* a Ga vacancy near the interface of Al2O3 on As-terminated In0.5Ga0.5As(001), 8.3 Å into the In0.5Ga0.5As from interface 1, the upper As-terminated (001) face of In0.5Ga0.5As against Al2O3, at a site bonded to 4 As: r²SCAN (remark: one site in one model; one charge is only metastable; the defect moves or rebonds away from this site; not converged with the cell's size; a broken-symmetry spin state; the same calculation in HSE06 missed its lab check) transition level above valence band of In0.5Ga0.5As (0/-1) 0.37 eV